Calculated properties

Within r2SCAN+rVV10, BaGe2As2 [No. 105] (remark: without LO-TO splitting) is found to have a highest optical phonon frequency at Γ of 278 cm-1.